First-principles data

Within DFT-PBEsol, SnO2 in P3121 is found to have a density of 5.071 g/cm3, a mean distance to the closest neighbouring atom of 1.957 Å, a unit-cell parameter a of 5.228 Å, a c of 6.256 Å and a mean bond length between the Sn site and its 4 nearest neighbours of 1.963 Å. Measurements on SnO2 (tetragonal, P42/mnm) find a density of 6.9 g/cm³.